First-principles data

| Formula | Space group | System | Theory | Remark | Result | experiment |
|---|---|---|---|---|---|---|
| W₄Ta₃ | C2/m, No. 12 | - | EAM (force field) | - | K_0 256 GPa | - |
| ordered Hf₀.₅Ti₀.₅Te₂ | Pc, No. 7 | - | PET-MAD-S 1.6 (machine-learned potential) | - | cell volume per atom 27.7 Å^3/atom | - |
| Nb₅MoC₃N₃ | P3m1, No. 156 | -1.5% biaxial strain in the (0001) plane | PBE | - | cell volume per atom 10.6 Å^3/atom | - |
| CdInAlSe4 | - | sheet | TPSS | - | E_vac − E_VBM 5.04 eV | - |
| IrCu3 | Cmmm | - | PBEsol | - | mass density 12.98 g/cm3; mean nearest-neighbour distance 2.579 Å; unit-cell edge length a 5.219 Å; b-axis lattice constant 7.223 Å; cell length c 2.598 Å; mean bond length between the Ir site and its 12 nearest neighbours 2.587 Å | - |
| ordered CoGe₀.₂₅Si₀.₇₅ | R3, No. 146 | +1.5% uniaxial strain along [0001], other dimensions held | PBEsol | - | strain energy E_s 2.678 meV/atom; applied uniaxial stress (σ > 0 for tension) 5.442 GPa | - |
| zincblende Si₀.₅Ge₀.₅ | - | - | WC | - | calculated bandgap 0.47 eV | Si0.5Ge0.5 (alloy, amorphous): optical gap 1.43 eV (film, hydrogenated a-Si,Ge:H, about 50 at.% Ge, magnetron sputtered, Tauc plot) |
| HfZrMo₄N₆ | P3m1, No. 156 | - | WC | doubtful: it includes the strain energy of another functional's geometry | formation energy from the elements -0.87 eV/atom | - |